| Crystal | Symmetry | System | Theory | Magnetic moment [μB per atom] |
|---|---|---|---|---|
| FePdS2 | P-6m2 | -1% uniaxial deformation along [0001] | OFR2 | 0.26 |
| V3Rh3Co2 | Immm | - | N12 | 0.10 |
| Cs2MoI6 | P-3m1 | on the lattice of Cs2UI6 | GGA-PBEsol | 0.22 |
| Ti4CoPt | P4/mmm | - | r2SCAN meta-GGA | 0.10 |